Calculated properties

Formula, Space group, Case, Method, Remark, Result
PtTe, R-3m, "Zr substituting for Pt, on 1 of 14 sublattice sites", HSE, -, density of states within about 0.4 eV of the Fermi energy 0.385 states/eV per atom
TiTa4, R-3m, "Hf substituting for Ti, on 1 of 7 sublattice sites", mTASK, -, density of states within about 0.4 eV of the Fermi energy 1.293 states/eV per atom
Sc2TeSe, P-6m2, -, MS0, -, density of states within about 0.4 eV of the Fermi energy 0.649 states/eV per atom
MoNi2Si3, Pmc21, "neutral Ni-on-Si antisite (9-fold site), 24-atom cell", AM05, -, density of states within about 0.4 eV of the Fermi energy 0.508 states/eV per atom
BiSbAs2, Pm, "neutral Sb on the Bi site, 32-atom supercell", optB86b-vdW, -, density of states within about 0.4 eV of the Fermi energy 0.167 states/eV per atom
Ti3CrN4, Pmmm, "neutral Ti vacancy (site 1 of 2), 32-atom cell", r²SCAN, -, density of states within about 0.4 eV of the Fermi energy 0.353 states/eV per atom; spin polarization ratio near the Fermi energy -13.94 %; total spin moment per cell 9.359 μ_B; largest local spin magnetic moment μ_spin 2.313 μ_B
Co7Ni5, Pmm2, "neutral Co monovacancy (site 5 of 5), 36-atom supercell", AM05, -, density of states within about 0.4 eV of the Fermi energy 1.225 states/eV per atom; spin polarization ratio near the Fermi energy -63.67 %; total spin moment per cell 42.79 μ_B; largest local spin magnetic moment μ_spin 1.684 μ_B
Mg3Y3CuSi2, P-62m, -, HSE, -, density of states within about 0.4 eV of the Fermi energy 0.258 states/eV per atom
Ti3Ir, Fm-3m, "neutral Ti monovacancy (next to 8 Ti), 32-atom supercell", GGA-PBEsol, -, density of states within about 0.4 eV of the Fermi energy 1.426 states/eV per atom
Ca2Zn3Ga4Al, P-4m2, "neutral Zn monovacancy (5-fold site), 40-atom supercell", DFT-LDA, -, density of states within about 0.4 eV of the Fermi energy 0.331 states/eV per atom
Pt2Bi3Te, P-3, -, r2SCAN+SOC, -, density of states within about 0.4 eV of the Fermi energy 0.454 states/eV per atom
ScZr12Zn3, P4/mmm, -, SOGGA, -, density of states within about 0.4 eV of the Fermi energy 1.080 states/eV per atom
Y2Ir3PdGa4, P-4m2, "neutral Ga monovacancy (site 1 of 3), 30-atom supercell", GGA-PBEsol, -, density of states within about 0.4 eV of the Fermi energy 0.509 states/eV per atom
EuHg, Pm-3m, "neutral Hg on the Eu site, 32-atom supercell", r²SCAN, doubtful, density of states within about 0.4 eV of the Fermi energy 2.072 states/eV per atom
Pt3Ag, C2/m, "neutral O interstitial defect, 36-atom supercell", HSE12, -, density of states within about 0.4 eV of the Fermi energy 0.586 states/eV per atom
Hf3TaAl2C2, P3m1, "Y substituting for Hf (site 2 of 3), on 1 of 12 sublattice sites", r2SCAN+SOC, -, density of states within about 0.4 eV of the Fermi energy 0.331 states/eV per atom
MoP, P3m1, "Cu substituting for Mo, 1 in 18", LDA (VWN), -, density of states within about 0.4 eV of the Fermi energy 0.399 states/eV per atom
Hf3Ti2Ge3, P63/mcm, "Si substituting for Ge, 1 in 12", r²SCAN, -, density of states within about 0.4 eV of the Fermi energy 0.513 states/eV per atom
Cu2GeS3, Imm2, -, TASK, -, density of states within about 0.4 eV of the Fermi energy 0.076 states/eV per atom
Ti8C3P2N3, P-3m1, "As substituting for P, 12.5% As", HSE, -, density of states within about 0.4 eV of the Fermi energy 0.243 states/eV per atom
CrS2, P-3m1, -, rev-vdW-DF2, -, density of states within about 0.4 eV of the Fermi energy 0.859 states/eV per atom
In3GaBi4, P-43m, "Al substituting for Ga, on 1 of 4 sublattice sites", GGA-PBEsol, -, density of states within about 0.4 eV of the Fermi energy 0.483 states/eV per atom
W2Sn2S7Se, Cm, "neutral Se on the Sn site (next to 5 S and 1 Se), 36-atom supercell", r2SCAN+SOC, -, density of states within about 0.4 eV of the Fermi energy 0.271 states/eV per atom
AgInSn, F-43m, -, MS-PBEl, doubtful, density of states within about 0.4 eV of the Fermi energy 0.326 states/eV per atom